DFT results

When AgCuCdGeS₄ (#82) is calculated with PET-MAD-S 1.6 (machine-learned potential), the lowest optical phonon at the zone centre (negative if imaginary) is 43.26 cm⁻¹.

We ran DFT (PBEsol) on TiNbNi₂Zn₂ (#164) (pressurized to 10 GPa) and found that its volume is 12.5 Å³ per atom.

When SnSi₂Ge₃ (#119) (ε_[001] = -1%, uniaxial) is calculated with WC, the energy relative to the unstrained cell is 0.673 meV/atom and the uniaxial stress, positive in tension is -0.866 GPa.

When W₂TiC₂Si (#38) is calculated with HSE06 hybrid DFT (remark: doubtful: it includes the strain energy of another functional's geometry), the formation energy is -0.15 eV per atom.